Calculated properties

compound  space group  system  theory  result
ZrSnS2Te2  Pm  sheet, 3 layers  r2SCAN+D3(BJ)  D(E) averaged from about 0.2 eV below to about 0.2 eV above EF 0.250 states/eV per atom
tetragonal TiTa2NbC4  P4mm  (110) face, 8.8 Å film  PET-OMAD-S (machine-learned potential)  surface energy γ 1.7 J m-2